First-principles data

## hafnium titanate (HfTiO₄) (I4̄m2), (001) in-plane biaxial strain of -0.8%
MACE-MPA-0 (machine-learned potential) results
strain energy E_s: 1.409 meV per atom
⟨σ_∥⟩ (tension positive): -2.177 GPa

## B₄N₃P (Cm), +1.2% shear deformation between [010] and [100]
DFT (PBE) results
harmonic average of the effective mass of holes over crystal directions: 0.357 m₀
strain energy E_s: 0.755 meV per atom
shear stress σ_s: 2.713 GPa

## YLuSi₂O₇ (C2), under uniaxial strain of +0.8% in the [001] direction
TPSS results
electron band mass: 0.47 m₀

## Hf₃Zr₃Al₆C₁₀ (P3̄m1), under uniaxial strain of -3% in the [0001] direction
DFT (PBE) results
mean density of states in a window of roughly ±0.4 eV centred on E_F: 0.093 states/eV per atom

## Pt₆AgIn (P4/mmm)
MACE-MPA-0 (machine-learned potential) results
single-crystal elastic constant C44: 76.80 GPa
ν_H: 0.363
longitudinal acoustic velocity (polycrystalline average): 3.785 km/s
aggregate shear-wave velocity V_S: 1.754 km/s
Debye temperature from elastic constants: 232.1 K

## K₂TaSbO₆ (Fm3̄m)
PBE+U results
remark: doubtful
harmonic average of the effective mass of holes over crystal directions: 1.431 m₀

## Ni₄SiGe₃ (Pm)
optB88-vdW results
mean density of states in a window of roughly ±0.2 eV centred on E_F: 0.291 states/eV per atom

## Bi₃Te₂Se (P3m1), (0001) in-plane biaxial strain of -0.5%
PBE+D3(BJ) results
lattice strain Δd/d_0 of the (0001) planes: 0.563 %

## Ta₃NbC₄ (Pm3̄m)
DFT (PBE) results
cell volume per atom: 11.2 A^3/atom

## MnPTe₃, two-dimensional structure
DFT (PBEsol) results
mean density of states in a window of roughly ±0.2 eV centred on E_F: 0.455 states/eV per atom
near-E_F spin polarization: 51.92 %
maximum atom-resolved spin moment: 3.840 μB

## CdI2-type magnesium dibromide (P3̄m1), (0001) in-plane biaxial strain of -0.5%
PET-MAD-S 1.6+D3(BJ) (machine-learned potential) results
remark: without LO-TO splitting
highest-frequency Γ mode without LO–TO splitting: 318 cm^-1

## Na₃AuBr₄ (I4/mmm)
PBE+D3 results
electron band mass: 0.39 m₀